* Li2Si (R-3m), under uniaxial strain of -3% in the [0001] direction: PBE+D2 density of electronic states g(E) within roughly 0.2 eV on either side of the Fermi level 0.195 states/eV per atom
* In2NSb (Cm), -3.6% uniaxial strain along [100]: LDA (remark: doubtful: the average over energy may be far from the value at the Fermi level itself, and can even change the other way) density of electronic states g(E) within roughly 0.2 eV on either side of the Fermi level 0.186 states/eV per atom
* Cd4As2Se (P-6m2): r2SCAN density of electronic states g(E) within roughly 0.2 eV on either side of the Fermi level 0.067 states/eV per atom
* AlCoCu (P3m1): PBE+D2 density of electronic states g(E) within roughly 0.2 eV on either side of the Fermi level 0.878 states/eV per atom, mean Fermi velocity ⟨v_F⟩ 2.512 10⁵ m/s, spin polarisation near the Fermi level -53.95 %, largest atomic spin magnetic moment 1.290 μB
* Co4Si4VZr (C2/m): optB86b-vdW density of electronic states g(E) within roughly 0.2 eV on either side of the Fermi level 0.588 states/eV per atom, spin polarisation near the Fermi level 5.84 %, largest atomic spin magnetic moment 0.413 μB
* Bi (Pm-3m), pressurized to 10 GPa: PBE (remark: doubtful) density of electronic states g(E) within roughly 0.2 eV on either side of the Fermi level 0.493 states/eV per atom
* AgZr2 (I4/mmm): PBE density of electronic states g(E) within roughly 0.2 eV on either side of the Fermi level 0.644 states/eV per atom, mean Fermi velocity ⟨v_F⟩ 3.937 10⁵ m/s, energy per atom referenced to the Cmmm structure -163.0 meV/atom
* Hf3Ge2 (P4/mbm), +2.4% uniaxial strain along [110]: r2SCAN density of electronic states g(E) within roughly 0.2 eV on either side of the Fermi level 0.603 states/eV per atom, energy difference ΔE with respect to the unstrained lattice 6.480 meV/atom, σ_uniaxial (tensile > 0) 4.524 GPa
* CrTaTe4 (P2/m), under uniaxial strain of -2% in the [010] direction: rev-vdW-DF2 density of electronic states g(E) within roughly 0.2 eV on either side of the Fermi level 0.383 states/eV per atom, spin polarisation near the Fermi level -10.25 %, largest atomic spin magnetic moment 2.644 μB, energy difference ΔE with respect to the unstrained lattice 2.046 meV/atom, σ_uniaxial (tensile > 0) -1.376 GPa
* WMo3 (Immm): PBEsol density of electronic states g(E) within roughly 0.2 eV on either side of the Fermi level 0.574 states/eV per atom, mean Fermi velocity ⟨v_F⟩ 7.363 10⁵ m/s, unscreened plasma energy averaged over polarisation directions 8.230 eV, direction-averaged resistivity scaling figure of merit (ρ_0λ) 6.552 10⁻¹⁶ Ω m²
* CNb2 (P-3m1), under uniaxial strain of +0.75% in the [11-20] direction: PBEsol density of electronic states g(E) within roughly 0.2 eV on either side of the Fermi level 0.453 states/eV per atom
* NiSi4Ti2V (Pm), lattice parameters set to ZrTi2NiSi4 values: PBE (remark: doubtful: the average over energy may be far from the value at the Fermi level itself, and can even change the other way) density of electronic states g(E) within roughly 0.2 eV on either side of the Fermi level 0.654 states/eV per atom
* MoReSe4 (P-6m2): PBE density of electronic states g(E) within roughly 0.2 eV on either side of the Fermi level 0.611 states/eV per atom
* HfTi3NbN5 (I4mm): PBEsol density of electronic states g(E) within roughly 0.2 eV on either side of the Fermi level 0.362 states/eV per atom
* rock-salt CZr (Fm-3m): PBE density of electronic states g(E) within roughly 0.2 eV on either side of the Fermi level 0.150 states/eV per atom, mean Fermi velocity ⟨v_F⟩ 5.603 10⁵ m/s, isotropic shear modulus μ (Hill approximation) 161.7 GPa, modulus of elasticity (Hill average) 391.2 GPa, C11 459.8 GPa, C12 106.5 GPa [experiment: shear modulus 162 GPa (298 K), Young's modulus 407 GPa (cubic, 293 K, polycrystal average from single-crystal data), C11 472 GPa (rock salt, single crystal), C12 100 GPa (rock salt (B1))]
* ordered LiGa0.5Al1.5 (Pmmm): PBE density of electronic states g(E) within roughly 0.2 eV on either side of the Fermi level 0.369 states/eV per atom
* VPtTe4 (P2/m): r2SCAN density of electronic states g(E) within roughly 0.2 eV on either side of the Fermi level 0.447 states/eV per atom, spin polarisation near the Fermi level 22.89 %, largest atomic spin magnetic moment 1.887 μB
* PbVCSn (Pmm2): LAK density of electronic states g(E) within roughly 0.2 eV on either side of the Fermi level 0.485 states/eV per atom, mean Fermi velocity ⟨v_F⟩ 3.316 10⁵ m/s
* Co2PbV (Fm-3m): WC density of electronic states g(E) within roughly 0.2 eV on either side of the Fermi level 1.048 states/eV per atom, mean Fermi velocity ⟨v_F⟩ 1.449 10⁵ m/s, spin polarisation near the Fermi level 79.09 %, largest atomic spin magnetic moment 0.973 μB
* Na (Im-3m): PBE density of electronic states g(E) within roughly 0.2 eV on either side of the Fermi level 0.453 states/eV per atom, mean Fermi velocity ⟨v_F⟩ 10.91 10⁵ m/s, isotropic shear modulus μ (Hill approximation) 2.74 GPa, modulus of elasticity (Hill average) 7.38 GPa, C11 8.83 GPa, C12 7.51 GPa [experiment: shear modulus 2.53 GPa (bcc, 298 K), Young's modulus 6.8 GPa (bcc), C11 7.59 GPa (single crystal, 298 K), C12 6.22 GPa (cubic, single crystal, 299 K)]
* PbGeBiAs (R3m): rev-vdW-DF2 density of electronic states g(E) within roughly 0.2 eV on either side of the Fermi level 0.356 states/eV per atom, mean Fermi velocity ⟨v_F⟩ 9.769 10⁵ m/s
* HfSe2 (P63/mmc), at 2 GPa: LDA density of electronic states g(E) within roughly 0.2 eV on either side of the Fermi level 0.236 states/eV per atom, enthalpy relative to the 1T phase 175.8 meV/atom
* Co2InSb (Fm-3m), pressurized to 4 GPa: PBE density of electronic states g(E) within roughly 0.2 eV on either side of the Fermi level 0.878 states/eV per atom, mean Fermi velocity ⟨v_F⟩ 2.276 10⁵ m/s, spin polarisation near the Fermi level -63.12 %, largest atomic spin magnetic moment 0.739 μB
* S2Se2SnZr (P2/m), (100)-plane biaxial strain: +1.5%: optB88-vdW (remark: doubtful: the average over energy may be far from the value at the Fermi level itself, and can even change the other way) density of electronic states g(E) within roughly 0.2 eV on either side of the Fermi level 0.209 states/eV per atom